Crystal	Symmetry	Method	Lowest q = 0 optical phonon frequency ν_opt (minus sign if imaginary) [cm-1]
ordered In0.2Ga0.8As	No. 44	LDA	51.21
WMoC	No. 156	PET-MAD-S 1.6 (machine-learned potential)	142.7
Ga3AlAs2Bi2	Cm	PBE	31.93
Na3Pb2	No. 65	LDA	42.14
CeNi2GaAs	No. 107	MACE-MPA-0 (machine-learned potential)	48.07
HfTiN	No. 65	PBEsol	59.56
SnGe4STe4	No. 160	PET-MAD-S 1.6 (machine-learned potential)	33.23
NiAg2Cu2Al5	No. 8	MACE-MPA-0 (machine-learned potential)	67.54
CdSnO3	C2/m	SevenNet-l3i5 (machine-learned potential)	64.59
MnFe2Ni3	No. 10	PET-OMat-S (machine-learned potential)	112.8
InAl2PAs2	No. 8	PBEsol	68.00
CdCuSe2	No. 160	PBE	37.25
CdHfAs2O8	No. 119	MACE-MPA-0 (machine-learned potential)	84.65
VWGe2Si2	No. 123	PET-OMAD-S (machine-learned potential)	153.4
ordered IrGe0.5Si0.5	No. 4	SevenNet-l3i5 (machine-learned potential)	67.78
HfTi2N3	I4/mmm	PET-MAD-S 1.6 (machine-learned potential)	131.4
MgNi2AgGe2	No. 31	PET-OMat-S (machine-learned potential)	60.12
HfZr2CN2	No. 164	PET-OMat-S (machine-learned potential)	101.2
In3Ga2P3As2	No. 160	MACE-MPA-0 (machine-learned potential)	38.02
NbCo2Al	P4/mmm	PBEsol	168.5
GeSb2Se2Te2	R-3m	MACE-MPA-0 (machine-learned potential)	18.35
Bi2BrI5	Cm	PBE+D3(BJ)	32.34
In5PAs2Sb2	R3m	PET-MAD-S 1.6 (machine-learned potential)	28.48
In3Al2P3As2	No. 160	MACE-MPA-0 (machine-learned potential)	35.87
ordered Ta0.5Nb0.5N	No. 187	PBEsol	183.4
ScTaC2	No. 166	PET-OMAD-S (machine-learned potential)	192.9
HfTiNi2Sn2	No. 31	PBE	80.83
MoSeTe	No. 160	PET-OMAD-S+D3(BJ) (machine-learned potential)	148.4
Ta2Mo	Fmmm	PBE	98.63
IrCoGeSi	No. 4	PBE	57.95
CaHfNP	No. 160	PET-OMat-S (machine-learned potential)	116.2
Sb3GaSe4Te2	No. 8	LDA	37.81